Simulation summary

orthorhombic AgTaS<sub>3</sub> (Cmcm) by BEEF-vdW → density 6.64 g/cm³, states at Fermi level 0.01 per eV per atom; vs expt.: AgTaS3 (phase not stated): density 6.82 g/cm³ (orthorhombic, layered)
monoclinic Sr<sub>2</sub>(HSO<sub>4</sub>)<sub>2</sub>(SO<sub>4</sub>) (C2/c) by r2SCAN → electronic permittivity by r2SCAN 2.45